Computed values

With r²SCAN+rVV10, we obtain for the band of the bend of NH bonded to Hf and two Si (the lower in wavenumber of 2 such; one mode per cell) at the reacting site after the step N-H* + Hf(NMe2)4 → N-Hf(NMe2)3* + HNMe2 on a-Si₃N₄ surface model with NH₂ and NH terminations (areal densities of 4.3 and 4.3 nm⁻², respectively) (1.2 nm² cell) (remark: not checked against measurements; one small patch, and a learned potential made the glass; the product may have lower forms) an infrared intensity (per cell, field normal to the surface) of 73 km/mol.
Calculations on WF6 adsorbed on Ge(111), with one Cl on each top Ge atom (coverage 0.80 per nm², intact) with rev-vdW-DF2//r²SCAN+rVV10 (remark: not checked against measurements) yield an adsorption energy (negative if bound) of -0.17 eV.
Calculations on Ir at the B position in Al₇BN₈ (Cm, #8) (an ordered alloy, with the pure elements as reservoirs) with r²SCAN with HSE06 band edges (remark: not converged with the cell's size; not checked against measurements) yield a formation energy with Fermi level in mid gap of 4.39 eV and a most stable charge with Fermi level in mid gap of 0.00 e.
Calculations on Fe at the La position in hexagonal lanthanum oxide (with the pure elements as reservoirs) with rev-vdW-DF2 with HSE06 band edges (remark: not checked against measurements) yield a formation energy with Fermi level in mid gap of 6.09 eV and a most stable charge with Fermi level in mid gap of 0.00 e.
With harmonic transition-state theory on rev-vdW-DF2, we obtain for NH₃(ads) → NH₂(ads) + H(ads) over N-precovered (6.2 per nm²) Ru/Si-terminated RuSi(110) of the CsCl type (0.97 nm² cell) (remark: this method missed its lab check on clean surfaces' barriers; the surface itself rearranges; any barrier to entering the layer is left out) a log10 of the reaction probability per collision from the gas (300 °C, if the layer doesn't block it) of -2.9.
With r²SCAN on HSE06 geometries, we obtain for the Sc-Ti pair (Sc_{Hf}–Ti_{Hf}) in m-hafnium oxide (charge 0, spin 1/2, about C1 symmetry) (remark: a lower, rearranged state exists) a net spin on all the Hf atoms of -0.04 electrons, a net spin on all the O atoms of 1.05 electrons, a net spin on all the Sc atoms of -0.01 electrons and a net spin on all the Ti atoms of 0.00 electrons.
Calculations on the N-vacancy pair (N_{O}–V_{Y}) in cubic yttrium oxide (charge +1, C1 symmetry, local vibrational mode: the highest of 3 found about its light atoms) with RPBE at r²SCAN's lattice (remark: its lab check passed, but had no case like this; the defect has a further local mode, which wasn't calculated) yield a harmonic wavenumber of 1023 cm-1.
With r²SCAN+rVV10 on r²SCAN geometries, we obtain for brittle cleavage parallel to the (101̄0) crystallographic plane of Ti₂AlC (P6₃/mmc, #194) (MAX-phase structure, a corrugated cut whose sides interlock by 0.88 Å, with Al outermost on both sides) (remark: not checked against measurements; r2SCAN probably overstates the clean faces' magnetism; this cut was chosen for its relaxed work, and a flat one may break fewer bonds) a rigid work of separation (both faces together, unrelaxed) of 4.87 J/m² and a peak traction (in rigid separation, estimated at r2SCAN's peak opening) of 32.0 GPa.
Calculations on Y at the Ge position in alpha-quartz germanium dioxide (P3₁21, #152) (net spin 2 μB at charge +1 and 1 μB at charge 0) with HSE (remark: it has rearranged away from the named sites; the same atoms are lower as another defect; the spin is unsure; such energies were too low in their lab check) yield a vertical emission energy if radiative (electron capture at charge +1) of 2.63 eV, a vertical photoionization energy (electron release from charge 0) of 5.47 eV, a vertical emission energy if radiative (hole capture at charge 0) of 0.11 eV and a vertical photoionization energy (hole release from charge +1) of 2.95 eV.
Calculations on the band of the antisymmetric deformation of CH3 bonded to N (the lower in wavenumber of 2 such; 2 modes per cell) at the reacting site before the step NMe2* → MeN=CH2* + H* (earlier: NMe2 is adsorbed alone) on bare Mo(110) (1.1 nm² cell) with r²SCAN+rVV10 (remark: not checked against measurements) yield an infrared intensity (per cell, field normal to the surface) of 0.0 km/mol.
Calculations on an O atom (bonded to 1 Si at 1.64 Å and 2 Hf at 2.08 to 2.20 Å; bonded to the added Si; 4.3 Å into the amorphous HfO2 from the electrode's outer plane) at Si on Hf's site (3.0 Å into the amorphous HfO2 from the electrode's outer plane) in a stack of TaN(001)/a-HfO₂/TaN(001) (+4.8 O/nm²) with PBEsol ΔSCF on r²SCAN geometries (remark: atoms' shifts narrowly missed their lab check; one small model of the interface; the stack has a lower, rebuilt form; includes a wider rearrangement of the stack) yield a core-level O 1s binding-energy shift (relative to the same atom without the defect) of 1.00 eV, an initial-state part of the O 1s shift (relative to the same atom without the defect) of 0.37 eV and a final-state (screening) part of the O 1s shift (relative to the same atom without the defect) of 0.63 eV.
Calculations on an individual Co adatom on Ru(0001) in the presence of 0.25 ML of coadsorbed N with RPBE (remark: not checked against measurements; the added element's arrangement is assumed) yield a hopping diffusion barrier in the easiest direction of 0.392 eV.
With PBEsol on HSE06 geometries, we obtain for Mo on Ti's site in rutile TiO2 (P42/mnm) (charge -1, spin 3/2, about D2h symmetry, nucleus: Ti with 6 O at 1.92 to 2.00 Å, 3.56 Å from the atom with the most spin, mean of 4 alike) a net spin on the atom (in its Voronoi cell) of 0.067 electrons.
Calculations on an O atom (in a molecule with no bond to the surface; bonded to H and C; donating an H bond to O) of intact adsorbed CF3COOH on α-cristobalite SiO2(101) with 2.4 OSiMe3 and 2.4 OH per nm² (coverage 0.61 per nm²) with HSE06 ΔSCF on r²SCAN+rVV10 geometries (remark: its lab check passed, but had no case like this; one of several forms of this termination; at best metastable, as a reacted form is lower) yield a core-level O 1s binding energy (from the vacuum level of the adsorbate-free surface, calibrated to one measured line) of 539.28 eV and a core-level O 1s binding-energy shift (relative to the substrate's own line) of 2.05 eV.
Calculations on the B-Na pair (B_{Mg}–Na_{Mg}) in B1 magnesium oxide (charge -1, Cs symmetry, local vibrational mode: the 3rd highest of 3) with HSE06 at r²SCAN's lattice (remark: its lab check passed, but had no case like this; may lie within the host's longitudinal optical band) yield a harmonic wavenumber of 741 cm-1.
With r²SCAN with semicore states, we obtain for an In atom (bonded to 6 O at 2.05 to 2.43 Å) (the lower in coupling of 2 such) in amorphous In-Ga oxide (In:Ga = 1:1) (defect-free, quenched sample 7) (remark: such values missed their lab check, which had only other elements; a learned potential made the glass) a quadrupole coupling C_Q of ¹¹⁵In of -393 MHz.